* Cl_i at the AlAs/GaAs(001) heterointerface, 1.56×10¹⁴/cm²: HSE shift of the VBO and CBO (AlAs − GaAs) 0.07 eV